{"compound": "atomic silicon adsorbed as a layer on Ru(10-15)", "system": "lateral cell area: 1.35 nm²", "method": "optB88-vdW//rev-vdW-DF2", "E_f per adsorbate at 0.7 nm⁻² (average, referenced to SiH4(g) and H2(g)) [eV]": -2.13, "E_f per adsorbate at 3.0 nm⁻² (average, referenced to SiH4(g) and H2(g)) [eV]": -1.97, "E_f per adsorbate at 5.9 nm⁻² (average, referenced to SiH4(g) and H2(g)) [eV]": -1.80, "E_f per adsorbate at 7.4 nm⁻² (average, referenced to SiH4(g) and H2(g)) [eV]": -1.68, "E_f per adsorbate at 8.9 nm⁻² (average, referenced to SiH4(g) and H2(g)) [eV]": -1.55, "E_f per adsorbate at 11.8 nm⁻² (average, referenced to SiH4(g) and H2(g)) [eV]": -1.33}
{"compound": "α-Al2O3", "space_group": "R-3c", "system": "interstitial N, charge +2, spin 1/2, about C1 symmetry, nucleus: Al with 6 O at 1.84 to 2.03 Å, 2.6 Å from the atom with the most spin", "method": "HSE06", "remark": "a lower, rearranged state exists", "²⁷Al quadrupolar coupling constant [MHz]": 4.97, "electric field gradient asymmetry parameter": 0.56, "N↑ − N↓ in the atom's Voronoi cell [electrons]": 0.005, "s-orbital spin population in the atom's PAW sphere [electrons]": 0.002, "PAW-sphere p spin population of the atom [electrons]": 0.002, "d-orbital spin population in the atom's PAW sphere [electrons]": 0.001}
{"compound": "thermal ALD, film: NbSi2, starting surface: NbSi2(10-12), Si-terminated, pulse sequence: NbBr5, SiH2Cl2", "system": "doses: 10 Pa for 2 s then 100 Pa for 10 s, with 5 s purges", "method": "a mean-field microkinetic model on rev-vdW-DF2 (worse than guessing on published processes)", "remark": "this model missed its lab check; some by-products' volatility is assumed; saturation is unsure, as dense layers rebuild the surface; no growth of NbSi2, with solid Nb3Br8 favoured; that may be false, as this functional puts deposition too far uphill", "net Nb gain per ALD cycle at a substrate temperature of 100 °C [atoms/nm²]": 0.00, "net Si gain per ALD cycle at a substrate temperature of 100 °C [atoms/nm²]": 0.00}
{"compound": "4H-silicon carbide", "system": "Ba-for-Si substitution, at the 2a Wyckoff position with 4 C nearest neighbours, average distance 1.88 Å", "method": "HSE06", "remark": "the host's gap may be too narrow", "(−/2−) charge transition level above the VBM [eV]": 1.91, "(−/2−) charge transition level below the CBM [eV]": 1.23}